First-principles data

According to DFT (PBEsol), the (11-20) surface of GeSi2C2Sn (space group P3m1) (3.5 Å film) has a surface energy of 0.82 J/m2.
According to r2SCAN meta-GGA, the (11-20) surface of MoSiC2 (space group P63mc) (6.2 Å film) has a surface energy of 1.93 J/m2.
According to MACE-MPA-0 (machine-learned potential), vacancy-ordered double perovskite Cs2PbCl6 (space group Fm-3m) has a formation enthalpy of -1.48 eV per atom.
At the BLYP level, the (1 1 0) facet of Sc$_{2}$ZnAl (space group Fm-3m) (7.1 Å thin film) shows an electronic DOS in a window of about ±0.2 eV centered on the Fermi energy of 0.924 states/eV per atom.
At the DFT (PBEsol) level, Va$_{\mathrm{Nb}}^{×}$ (5-fold site) in Zr$_{2}$Nb$_{3}$SiCN$_{3}$ (space group Cm) (supercell of 30 atoms) shows an electronic DOS in a window of about ±0.4 eV centered on the Fermi energy of 0.372 states/eV per atom.
At the HSE03 level, Va$_{\mathrm{Hg}}^{×}$ (site 2 of 3) in Cd$_{3}$Hg$_{3}$S$_{2}$Se$_{4}$ (space group P3m1) (supercell of 36 atoms) (remark: doubtful) shows a total magnetization of the cell of 0.000 μ_B.
At the DFT-LDA level, Fe2Ni (space group P-3m1) shows an a of 3.900 angstrom, a c of 2.373 angstrom, a ρ of 9.051 g cm⁻³, a mean distance to the closest neighbouring atom of 2.355 angstrom and a shortest interatomic contact of 2.345 angstrom.
According to DFT (PBE), Va$_{\mathrm{Au}}^{×}$ (site 1 of 2) in Au$_{3}$Ag$_{3}$Sn$_{2}$ (space group Amm2) (supercell of 32 atoms) has an electronic DOS in a window of about ±0.4 eV centered on the Fermi energy of 0.302 states/eV per atom.
According to DFT-LDA, Va$_{\mathrm{S}}^{×}$ (site 3 of 5) in ordered W$_{0.75}$Mo$_{0.25}$S$_{1.25}$Se$_{0.75}$ (space group Cm) (24-atom supercell, elemental reference states) (remark: doubtful: it includes the strain energy of another functional's geometry) has a ΔE$_{f}$ of 3.79 eV.
According to DFT-LDA, a two-dimensional structure of Bi$_{3}$SbTe$_{6}$ (space group Cm) (1-layer slab) has a calculated band-gap energy of 0.78 eV.
According to r2SCAN meta-GGA, the (1 1 1) facet of zirconium (Zr) (space group Fm-3m) (5.1 Å thin film) has an electronic DOS in a window of about ±0.2 eV centered on the Fermi energy of 1.833 states/eV per atom.
At the DFT-LDA level, Va$_{\mathrm{N}}^{×}$ (site 1 of 3) in GaAl$_{5}$N$_{6}$ (space group P31m) (supercell of 36 atoms) (remark: doubtful: the moment doesn't fit the electron count, so bands are partly filled on this k-mesh) shows a calculated largest E$_{g}$ near the Fermi energy of 2.837 eV and a calculated highest occupied to lowest unoccupied eigenvalue gap of 0.000 eV.
According to r2SCAN+D3(BJ), a (110)-oriented film of indium phosphide (InP) (ca. 8 Å thick, outermost phosphorus exchanged for bismuth) has a calculated band-gap energy of 0.34 eV.
According to DFT (PBEsol), Hg$_{\mathrm{Al}}$ in aluminum niobate (AlNbO$_{4}$) (space group Pbcn) (1/8 substitution) has a substitution energy of 9.29 eV.
At the r2SCAN+D3(BJ) level, a sheet of SnGeSSe3 (space group Cm) (1 layer) (remark: doubtful) shows an ionization energy of 6.23 eV.
At the DFT-LDA level, Al$_{\mathrm{Ge}}$ in germanium diselenide (GeSe$_{2}$) (space group P-3m1) (1/9 substitution) (remark: doubtful) shows an electronic DOS in a window of about ±0.4 eV centered on the Fermi energy of 0.388 states/eV per atom.